Computed values

G0W0 from HSE06 run on BiBaF6 (R-3, rhombohedral), start: HSE06 finished: min. E_g^dir (G0W0, HSE06 start) = 3.84 eV, E_g^dir − E_g (HSE06+G0W0) = 0.32 eV
G0W0 from HSE06 run on Li9C4N11 (I-4, tetragonal) finished: min. E_g^dir (G0W0, HSE06 start) = 6.98 eV, E_g^dir − E_g (HSE06+G0W0) = 0.00 eV